Fe5CdO8 (I-4m2) by PBE+U -> largest spin moment on one atom 4.300 μB
SrNbBiS6 (P312) by RPBE -> density of states within about 0.2 eV of the Fermi level 0.440 states/eV per atom
Ba6GeSnO2 (P4/mmm) by SevenNet-0 (machine-learned potential) -> bulk modulus 38 GPa
tetragonal barium titanium oxide (P4mm) by GW (G0W0@PBE) -> calculated band gap 3.3 eV [measured: band gap = 3.3 eV]
Hf2TiVO8 (C2/m), -0.8% (001) biaxial strain by PBEsol -> net moment 0.1 μB per atom
Al3PAs2 (P3m1), in the Ga3PAs2 lattice by GFN1-xTB (tight binding) -> elastic constant C44 24.52 GPa, Poisson's ratio (Hill average) 0.233, longitudinal speed of sound in a polycrystal 5.067 km/s, transverse speed of sound in a polycrystal 2.990 km/s, elastic Debye temperature 344.4 K
ZrTe2 (zirconium ditelluride) (P-3m1), +2% (0001) biaxial strain by LDA (remark: without LO-TO splitting) -> top optical phonon 216 cm⁻¹
ThPt2Ge2 (P4/nmm), +1% (001) biaxial strain by PBEsol (remark: doubtful) -> energy relative to the unstrained cell 1.633 meV/atom
In4AlP5 (Imm2), -2.4% biaxial strain in (100), no Poisson relaxation by PBE -> hole mass (harmonic mean over directions) 0.195 m_e, energy relative to the unstrained cell 15.20 meV/atom, mean in-plane stress, positive in tension -4.095 GPa
Mn2CoO3 (P-3m1) by rigid-ion Morse (force field) (remark: doubtful: it relaxed to a cell whose proportions differ from the given one's by over 8%; without LO-TO splitting) -> top optical phonon 630 cm⁻¹
CoCd2Ga2 (I41/amd) by PBE -> energy of formation 0.1 eV per atom
NbWAl (P-6m2) by rev-vdW-DF2 -> volume 17 Å³ per atom